Formula; Symmetry; Case; Method; Remark; Result
In4Ga2SbP5; C2; -; HSE06; -; harmonic average of the effective mass of holes over crystal directions 0.175 m_e
triclinic ScNaAsPO7; P1; -; HSE06; doubtful; harmonic average of the effective mass of holes over crystal directions 3.239 m_e
orthorhombic Y4AsTe3; Cmmm; neutral V_Te (site 2 of 2), cell size N_atoms = 32; r²SCAN+D3(BJ)-ATM+SOC; -; electronic DOS in a window of about ±0.4 eV centered on the Fermi energy 0.480 states/eV per atom
tetragonal ordered Hf0.2Zr0.2Ti0.6N; I4mm; neutral Ti_Hf, 50-atom supercell, referenced to the pure elements; HSE06; doubtful: it includes the strain energy of another functional's geometry; defect formation energy -0.03 eV
rhombohedral BiAg2NaBr6; R3; Pt_Na, 1 out of 4; r2SCAN; doubtful; "c 19.76 Å; mean dopant-site bond length (CN = 6) 2.671 Å"
orthorhombic Al5In2Sb7; Imm2; neutral V_Al (site 2 of 3), 28-atom supercell, referenced to the pure elements; r2SCAN; doubtful: it includes the strain energy of another functional's geometry; defect formation energy 2.84 eV
Ga2MnMg6; -; (10-10) film, thickness: approx. 14 Å, indexing: ordered cell, substitution: Al for outermost Ga; LDA; -; "electronic DOS in a window of about ±0.2 eV centered on the Fermi energy 0.592 states/eV per atom; spin polarization near the Fermi level -37.07 %; maximum spin magnetic moment on a single atom 3.822 μB"
Mn2GeO4; -; (010) film, slab thickness of about 14 Å; HSE06; "not the ground state; doubtful"; calculated band-gap energy 1.66 eV
monoclinic PdTi4Hf2Sb; Pm; -; HISS; -; average volume per atom 18.1 Å3/atom
orthorhombic Ga2Al2IrCo3; Pmmm; -; PBEsol; -; average volume per atom 12.0 Å3/atom
rhombohedral AlFe3Ge(10-11) surface; R-3m; 12.6 Å thick film; PBEsol; -; "electronic DOS in a window of about ±0.2 eV centered on the Fermi energy 0.645 states/eV per atom; spin polarization near the Fermi level -30.18 %; maximum spin magnetic moment on a single atom 2.077 μB"
orthorhombic Ag3AsSe4(100) surface; Pmn21; 15.9 Å thick film; optB86b-vdW; -; conduction band minimum below the vacuum level 4.68 eV
tetragonal IrRuSrSi2; I-4m2; Mo_Ru, 1 out of 5; LDA; doubtful: it includes the strain energy of another functional's geometry; substitution energy E_sub 1.47 eV
triclinic NiCa2Te4O10Cl2; P-1; -; r²SCAN0; -; "calculated widest DOS gap near the Fermi level EF 5.681 eV; calculated HOMO-LUMO gap 5.681 eV; maximum spin magnetic moment on a single atom 1.762 μB"
trigonal MnMgTeO6; P312; neutral Mn_i, cell size N_atoms = 27; EV93; not the ground state; "calculated widest DOS gap near the Fermi level EF 0.438 eV; calculated HOMO-LUMO gap 0.000 eV"
tetragonal GaCoSc2; P4/mmm; Rh_Co, 1 out of 8; PBEsol; -; "electronic DOS in a window of about ±0.4 eV centered on the Fermi energy 0.555 states/eV per atom; spin polarization near the Fermi level 5.91 %; net magnetic moment of the simulation cell (spin only) 3.914 μB; maximum spin magnetic moment on a single atom 0.760 μB"
hexagonal InNb4C2P; P-6m2; S_P, 1 out of 4; PBEsol; -; substitution energy E_sub -0.22 eV
rhombohedral KBrF6(11-20) surface; R-3m; 7.7 Å thick film; optPBE-vdW; -; E_vac − E_VBM 8.57 eV
tetragonal FeVTa6; I4/mmm; neutral Vac_Fe, 32-atom supercell, referenced to the pure elements; r²SCAN+rVV10; doubtful: it includes the strain energy of another functional's geometry; defect formation energy 3.01 eV
tetragonal RhFeSrAs2(100) surface; I-4m2; 4.0 Å thick film; r²SCAN+rVV10; -; net magnetization 0.55 Bohr magnetons per atom
cubic RhMoNbTa; F-43m; Au_Rh, 1 out of 8; MS-B86bl; -; electronic DOS in a window of about ±0.4 eV centered on the Fermi energy 0.865 states/eV per atom
trigonal RhTaBaO6; P312; -; PBEsol; -; E_form -2.08 eV atom⁻¹
rhombohedral VTa8N9; R3m; pair in the close arrangement; SG4; doubtful: it includes the strain energy of another functional's geometry; energy of the pair relative to the two isolated defects 0.063 eV
InAuZr; -; (10-10) film, thickness: approx. 12 Å, indexing: ordered cell, substitution: Ag for outermost Au; optB88-vdW; -; electronic DOS in a window of about ±0.2 eV centered on the Fermi energy 0.810 states/eV per atom
modified spinel Zn2SiO4; -; B_Si, 1 out of 4; DD-r²SCANH; doubtful; net magnetic moment of the simulation cell (spin only) 1 μB
hexagonal Sn6Nb6Sr; P6/mmm; neutral V_Sn (site 3 of 3), cell size N_atoms = 26; r2SCAN; -; "average nearest-neighbor outward relaxation at the defect site -0.021 Å; largest displacement of a host atom 0.345 Å"
monoclinic Al3Zn6Sr3SiGe2; C2; -; r2SCAN; -; E_form -0.39 eV atom⁻¹
tetragonal Mn5Nb4Zr(110) surface; P4/mmm; 6.5 Å thick film; LDA; -; E_vac − EF 4.20 eV
rhombohedral Sr3Sb2S4Te2; R-3m; neutral Te_i, 33-atom supercell, referenced to the pure elements; r²SCAN+rVV10; doubtful: it includes the strain energy of another functional's geometry; defect formation energy 2.12 eV
Sc3Ga3Al2N8; P-4; neutral Ga-on-Sc antisite (site 1 of 2), 32-atom cell; r2SCAN; -; "calculated widest DOS gap near the Fermi level EF 3.246 eV; calculated HOMO-LUMO gap 3.246 eV"
orthorhombic PbBaO2; Pmc21; -; r²SCAN+D3(BJ); doubtful; electron effective mass 0.56 m_e
CaPd2Ga3; P6/mmm; Ta substituting for Ca, 1 in 6; r2SCAN; -; "mean dopant-site bond length (CN = 18) 3.198 Å; relative change in volume per atom -3.187 %"